## Re<sub>3</sub>B (space group Cmcm, #63), geometry optimized at the r²SCAN level, axis convention a < c < b
LAK + Boltzmann transport with a constant mean free path results
remark: the same calculation in r2SCAN missed its lab check; so anisotropic that a polycrystal's value can lie far from the mean
ordinary R<sub>H</sub> (B ∥ a, B → 0, 295 K): -2.40 ×10⁻¹⁰ m³/C
ordinary R<sub>H</sub> at 295 K (H ∥ b, low-field limit, negative if electron-like): 0.065 ×10⁻¹⁰ m³/C
ordinary part of the weak-field Hall coefficient at 295 K for H//c (R<sub>H</sub> < 0 if electron-like): -1.34 ×10⁻¹⁰ m³/C
direction-averaged ordinary low-field Hall coefficient R<sub>H</sub> at 295 K (negative for electrons): -1.23 ×10⁻¹⁰ m³/C

## Sc<sub>3</sub>As<sub>2</sub> (space group Pnma, #62), DFT-r2SCAN optimised structure, b<sub>0</sub> < a<sub>0</sub> < c<sub>0</sub>
PBEsol + Boltzmann transport with a constant relaxation time results
remark: the same calculation in r2SCAN missed its lab check on Hall coefficients for a constant mean free path; the mean Hall coefficient's sign depends on the scattering that is assumed; so anisotropic that a polycrystal's value can lie far from the mean
ordinary R<sub>H</sub> (B ∥ a, B → 0, 295 K): 0.409 ×10⁻¹⁰ m³/C
ordinary R<sub>H</sub> at 295 K (H ∥ b, low-field limit, negative if electron-like): 15.5 ×10⁻¹⁰ m³/C
ordinary part of the weak-field Hall coefficient at 295 K for H//c (R<sub>H</sub> < 0 if electron-like): -1.26 ×10⁻¹⁰ m³/C
direction-averaged ordinary low-field Hall coefficient R<sub>H</sub> at 295 K (negative for electrons): 4.89 ×10⁻¹⁰ m³/C

## Li<sub>2</sub>PdH<sub>2</sub> (space group I4/mmm, #139), crystal structure from r2SCAN
HSE06 + Boltzmann transport with a constant relaxation time results
remark: the same calculation in r2SCAN missed its lab check on Hall coefficients for a constant mean free path; so anisotropic that a polycrystal's value can lie far from the mean
ordinary R<sub>H</sub> (B ∥ a, B → 0, 295 K): -4.06 ×10⁻¹⁰ m³/C
ordinary part of the weak-field Hall coefficient at 295 K for H//c (R<sub>H</sub> < 0 if electron-like): -3.63 ×10⁻¹⁰ m³/C
direction-averaged ordinary low-field Hall coefficient R<sub>H</sub> at 295 K (negative for electrons): -3.92 ×10⁻¹⁰ m³/C

## NiAsSe (space group P213), r2SCAN structure
r2SCAN + spin-orbit coupling + Boltzmann transport with a constant relaxation time results
remark: the same calculation in r2SCAN missed its lab check on Hall coefficients for a constant mean free path; the mean Hall coefficient's sign depends on the scattering that is assumed
ordinary Hall effect (OHE) coefficient at 295 K (weak field, negative for electrons): -2.33 ×10⁻¹⁰ m³/C

## Os<sub>4</sub>Al<sub>13</sub> (space group C2/m, #12), r2SCAN-relaxed structure, b < c < a
r2SCAN + Boltzmann transport with a constant relaxation time results
remark: this method missed its lab check on Hall coefficients for a constant mean free path; so anisotropic that a polycrystal's value can lie far from the mean
direction-averaged ordinary low-field Hall coefficient R<sub>H</sub> at 295 K (negative for electrons): 8.42 ×10⁻¹⁰ m³/C

## TiRuSi (space group Pnma, #62), DFT-r2SCAN optimised structure, b<sub>0</sub> < a<sub>0</sub> < c<sub>0</sub>
PBEsol + Boltzmann transport with a constant mean free path results
remark: the same calculation in r2SCAN missed its lab check; the mean Hall coefficient's sign depends on the scattering that is assumed
ordinary R<sub>H</sub> (B ∥ a, B → 0, 295 K): 6.03 ×10⁻¹⁰ m³/C
ordinary R<sub>H</sub> at 295 K (H ∥ b, low-field limit, negative if electron-like): -12.3 ×10⁻¹⁰ m³/C
ordinary part of the weak-field Hall coefficient at 295 K for H//c (R<sub>H</sub> < 0 if electron-like): -15.5 ×10⁻¹⁰ m³/C
direction-averaged ordinary low-field Hall coefficient R<sub>H</sub> at 295 K (negative for electrons): -7.26 ×10⁻¹⁰ m³/C

## CsCl-type MgPd (space group Pm-3m), r2SCAN structure
PBEsol + Boltzmann transport with a constant mean free path results
remark: the same calculation in r2SCAN missed its lab check; the lattice has imaginary phonons at 295 K in one or more functionals
ordinary Hall effect (OHE) coefficient at 295 K (weak field, negative for electrons): -0.586 ×10⁻¹⁰ m³/C

## half-Heusler MgPtSb, crystal structure from r2SCAN
PBEsol + Boltzmann transport with a constant relaxation time results
remark: the same calculation in r2SCAN missed its lab check on Hall coefficients for a constant mean free path
ordinary Hall effect (OHE) coefficient at 295 K (weak field, negative for electrons): 1.76 ×10⁻¹⁰ m³/C

## Ru<sub>9</sub>Zn<sub>7</sub>Sb<sub>8</sub> (space group Fm-3m, #225), crystal structure from r2SCAN
r2SCAN + spin-orbit coupling + Boltzmann transport with a constant relaxation time results
remark: the same calculation in r2SCAN missed its lab check on Hall coefficients for a constant mean free path; the mean Hall coefficient's sign depends on the scattering that is assumed
ordinary Hall effect (OHE) coefficient at 295 K (weak field, negative for electrons): -1.64 ×10⁻¹⁰ m³/C

## 211 MAX phase V<sub>2</sub>AlC
r2SCAN + Boltzmann transport with electron-phonon scattering results
remark: this method missed its lab check on Hall coefficients for a constant mean free path; so anisotropic that a polycrystal's value can lie far from the mean
ordinary R<sub>H</sub> (B ∥ a, B → 0, 295 K): -2.06 ×10⁻¹⁰ m³/C
ordinary part of the weak-field Hall coefficient at 295 K for H//c (R<sub>H</sub> < 0 if electron-like): 0.203 ×10⁻¹⁰ m³/C
direction-averaged ordinary low-field Hall coefficient R<sub>H</sub> at 295 K (negative for electrons): -1.30 ×10⁻¹⁰ m³/C
Hall mobility μ<sub>H</sub> limited by electron-phonon scattering (T = 295 K, from orientationally averaged quantities): 7.0 cm²/(V s)

## antiperovskite Y<sub>3</sub>InC, crystal structure from r2SCAN
LAK + Boltzmann transport with a constant relaxation time results
remark: the same calculation in r2SCAN missed its lab check on Hall coefficients for a constant mean free path; its Fermi surface is small, so slight doping could change this greatly
ordinary Hall effect (OHE) coefficient at 295 K (weak field, negative for electrons): -186 ×10⁻¹⁰ m³/C

## ZrIrSn (space group P-62c, #190), crystal structure from r2SCAN
PBEsol + Boltzmann transport with a constant relaxation time results
remark: the same calculation in r2SCAN missed its lab check on Hall coefficients for a constant mean free path; so anisotropic that a polycrystal's value can lie far from the mean
ordinary R<sub>H</sub> (B ∥ a, B → 0, 295 K): -0.455 ×10⁻¹⁰ m³/C
ordinary part of the weak-field Hall coefficient at 295 K for H//c (R<sub>H</sub> < 0 if electron-like): -3.81 ×10⁻¹⁰ m³/C
direction-averaged ordinary low-field Hall coefficient R<sub>H</sub> at 295 K (negative for electrons): -1.57 ×10⁻¹⁰ m³/C